IrAg2CuAl4 in P3m1, neutral Ir on the Al site (Ir_Al) (next to 3 Ir), 32-atom cell, from the pure elements
functional: TM
remark: doubtful: it includes the strain energy of another functional's geometry
defect formation energy: 1.30 eV

NaO2Br in P2_1/c, neutral Br monovacancy (V_Br), 32-atom cell
functional: DFT (LDA)
remark: doubtful
net spin moment of the cell: 0.000 μB
largest spin moment on one atom: 0.000 μB

K2WCl4Br2 in I4/m, neutral Cu interstitial, 36-atom cell
functional: hybrid DFT (HSE06)
remark: doubtful: the cells may be in different spin or electronic states, so their differences needn't come from the stated change
density of states within about 0.4 eV of the Fermi level: 0.115 states/eV per atom

ScSbSe2Te in Cm, two-dimensional (2D) nanosheet, 3 layers
functional: r2SCAN+rVV10
cleavage energy: 0.32 J/m2